DFT results

At the LDA+U level, Al1 Bi1 La2 O6 (P4/mmm, No. 123) (remark: doubtful) shows an electronic density of states near the Fermi level (within about 0.2 eV) of 0.340 states/eV per atom.
According to GGA-PBE, Al1 C1 N1 Zr1 (P4/mmm, No. 123) (+1.5% biaxial strain in the (001) plane, other dimensions held) has an electronic density of states near the Fermi level (within about 0.2 eV) of 0.251 states/eV per atom, a strain energy of 8.605 meV atom⁻¹ and an average in-plane stress (tensile positive) of 7.835 GPa.
At the rev-vdW-DF2 level, C1 Ge1 Si1 Ti1 (P3m1, No. 156) shows an electronic density of states near the Fermi level (within about 0.2 eV) of 0.135 states/eV per atom.
At the GGA-PBEsol level, rock-salt GaP shows an electronic density of states near the Fermi level (within about 0.2 eV) of 0.528 states/eV per atom, an average Fermi velocity of 8.390 10⁵ m/s and a relative energy vs. the sphalerite-type polymorph of 346.7 meV atom⁻¹.
According to r2SCAN+rVV10, TaMoS2Te2 (P3m1) (at 2 GPa) has an electronic density of states near the Fermi level (within about 0.2 eV) of 0.587 states/eV per atom.
At the WC level, AlB2-type ScB2 (P6/mmm) shows an electronic density of states near the Fermi level (within about 0.2 eV) of 0.308 states/eV per atom and an average Fermi velocity of 6.018 10⁵ m/s.
At the WC level, Co5 Cu1 (P-62m, No. 189) (+3.6% uniaxial strain along [1-100]) shows an electronic density of states near the Fermi level (within about 0.2 eV) of 0.774 states/eV per atom, a spin polarization near the Fermi level of -59.47 % and a largest on-site spin moment of 1.655 μ_B.
According to RPBE, Nb2S5 (Cmmm) has an electronic density of states near the Fermi level (within about 0.2 eV) of 0.574 states/eV per atom.
At the LDA level, Au1 Cu5 Sn2 (Amm2, No. 38) shows an electronic density of states near the Fermi level (within about 0.2 eV) of 0.247 states/eV per atom.
According to vdW-DF, Hf2 Se6 Ti1 (R-3, No. 148) (+2.4% uniaxial strain along [11-20]) (remark: doubtful) has an electronic density of states near the Fermi level (within about 0.2 eV) of 0.089 states/eV per atom.
According to revTPSS, Ga3 Ta1 (I4/mmm, No. 139) has an electronic density of states near the Fermi level (within about 0.2 eV) of 0.227 states/eV per atom and an average Fermi velocity of 4.425 10⁵ m/s.
According to WC+SOC, Cd2Bi (P6/mmm) (remark: doubtful) has an electronic density of states near the Fermi level (within about 0.2 eV) of 0.535 states/eV per atom and an average Fermi velocity of 7.669 10⁵ m/s.
At the GFN1-xTB (tight binding) level, SiC (Imm2) shows an electronic density of states near the Fermi level (within about 0.2 eV) of 0.327 states/eV per atom.
According to r²SCAN, Mo1 Nb1 W1 (P3m1, No. 156) has an electronic density of states near the Fermi level (within about 0.2 eV) of 0.462 states/eV per atom and an average Fermi velocity of 8.083 10⁵ m/s.
At the r²SCAN level, Cr2 Mo1 N3 (Immm, No. 71) (remark: doubtful) shows an electronic density of states near the Fermi level (within about 0.2 eV) of 0.280 states/eV per atom, a spin polarization near the Fermi level of -8.29 % and a largest on-site spin moment of 2.357 μ_B.
At the SCAN level, Cu1 In2 Te4 (I-4, No. 82) (+2% biaxial strain in the (100) plane) shows an electronic density of states near the Fermi level (within about 0.2 eV) of 0.517 states/eV per atom.
According to GGA-PBE, N2 Nb1 V1 (Pmm2, No. 25) (+1.6% biaxial strain in the (001) plane, other dimensions held) has an electronic density of states near the Fermi level (within about 0.2 eV) of 0.132 states/eV per atom, a strain energy of 12.04 meV atom⁻¹ and an average in-plane stress (tensile positive) of 11.83 GPa.
At the r2SCAN+rVV10 level, a two-dimensional structure of As1 Mn2 P1 Se6 (on the lattice of Mn2AsPS6) (remark: doubtful: a control may not isolate what it is meant to, or may not be quite as described) shows an electronic density of states near the Fermi level (within about 0.2 eV) of 0.449 states/eV per atom, a spin polarization near the Fermi level of 34.06 % and a largest on-site spin moment of 3.517 μ_B.
According to r²SCAN, Cu5 La1 (P6/mmm, No. 191) (on the lattice of LaCo5) has an electronic density of states near the Fermi level (within about 0.2 eV) of 0.651 states/eV per atom.
According to GGA-PBEsol, AgCuIn2 (Pmmm) has an electronic density of states near the Fermi level (within about 0.2 eV) of 0.308 states/eV per atom and an average Fermi velocity of 10.35 10⁵ m/s.
According to rev-vdW-DF2, Mo2 W1 (Fmmm, No. 69) has an electronic density of states near the Fermi level (within about 0.2 eV) of 0.548 states/eV per atom and an average Fermi velocity of 7.732 10⁵ m/s.
At the MS2 level, Ir1 Pb1 (Pm-3m, No. 221) shows an electronic density of states near the Fermi level (within about 0.2 eV) of 1.312 states/eV per atom and an average Fermi velocity of 3.637 10⁵ m/s.
At the GGA-PBEsol level, A15 Nb3Pt (at 8 GPa) shows an electronic density of states near the Fermi level (within about 0.2 eV) of 1.156 states/eV per atom.
According to LDA (VWN), N2 V1 W1 (Pmm2, No. 25) (on the lattice of NbVN2) has an electronic density of states near the Fermi level (within about 0.2 eV) of 0.511 states/eV per atom and an average Fermi velocity of 3.719 10⁵ m/s.
According to GGA-PBE, Co1 Ni2 Pt1 (R-3m, No. 166) has an electronic density of states near the Fermi level (within about 0.2 eV) of 1.243 states/eV per atom, an average Fermi velocity of 3.036 10⁵ m/s, a spin polarization near the Fermi level of -71.96 %, a largest on-site spin moment of 1.799 μ_B, a Drude plasma energy ħω_p averaged over directions of 6.419 eV and a ħω_p,ab of 6.966 eV.
According to optB88-vdW, Hf1 Mo1 N4 Nb2 (P2/m, No. 10) (+1% biaxial strain in the (001) plane) has an electronic density of states near the Fermi level (within about 0.2 eV) of 0.288 states/eV per atom.
At the optB88-vdW level, β-In2Se3 (R-3m) (remark: doubtful) shows an electronic density of states near the Fermi level (within about 0.2 eV) of 0.107 states/eV per atom.
At the GGA-PBE level, rock-salt TiC (Fm-3m, No. 225) shows an electronic density of states near the Fermi level (within about 0.2 eV) of 0.150 states/eV per atom and an average Fermi velocity of 5.677 10⁵ m/s.
According to TPSS, TiSi (Cmmm) (+1.6% uniaxial strain along [001]) has an electronic density of states near the Fermi level (within about 0.2 eV) of 0.550 states/eV per atom.
At the r²SCAN level, AlB2-type VB2 (-1% biaxial strain in the (0001) plane) shows an electronic density of states near the Fermi level (within about 0.2 eV) of 0.380 states/eV per atom, an average Fermi velocity of 5.146 10⁵ m/s, a strain energy of 3.943 meV atom⁻¹ and an average in-plane stress (tensile positive) of -8.139 GPa.
At the r²SCAN level, B4 Nb1 Sc1 (P6/mmm, No. 191) shows an electronic density of states near the Fermi level (within about 0.2 eV) of 0.155 states/eV per atom, a Hill shear modulus of 245.7 GPa, an isotropic Young's modulus in the Voigt–Reuss–Hill (VRH) scheme of 551.6 GPa, a C11 of 618.6 GPa, a C12 of 52.94 GPa and a C13 of 107.1 GPa.
According to WC, As1 Ni1 Si1 (F-43m, No. 216) has an electronic density of states near the Fermi level (within about 0.2 eV) of 0.582 states/eV per atom and an average Fermi velocity of 5.830 10⁵ m/s.